formula & symmetry & system & method & remark & ideal hydrostatic tensile strength (first maximum of the true stress) [GPa] & mean linear strain ε_eng at σ_peak [%] \\
\hline
ZnO & P63mc & wurtzite structure, in hydrostatic tension & DFT-r2SCAN & not checked against measurements; the crystal gives way abruptly & 22.9 & 10.2 \\
ruthenium monosilicide & Pm-3m & hydrostatic tensile loading & RPBE & not checked against measurements; in r2SCAN an instability sets in before the peak & 36.4 & 14 \\